| compound | system | functional | remark | result |
|---|---|---|---|---|
| the reaction cyclo[CCHCHCHCHCH]* → cyclo[CCCHCHCHCH]* + H* on Si-terminated hexagonal MoSi2(10-11) | - | rev-vdW-DF2 | - | dTS(C-H), breaking bond 1.46 Å; abs(ν_imag) at the TS, rigid slab 858 cm^-1; net QTAIM charge on the adsorbate in the transition state -1.07 e; ZPVE correction to the forward barrier height -0.18 eV |
| hydrogenated amorphous silicon carbon nitride (SiCN:H) with 39 at.% H (model composition Si₃₆N₂₂C₂₈H₅₄) | reaction Si-H + H2S → Si-SH + H2 of one molecule with one Si-H bond, at one 1.5 Å bond picked for a low product, with the attacked Si bonded to 1 H, 1 N and 2 C, and the leaving H to 1 Si, in the product | r2SCAN+rVV10 | the glass is a bond-switching model | Bader charge on Si at the site of attack 2.82 e; Bader charge q of the S from the incoming molecule -0.72 e |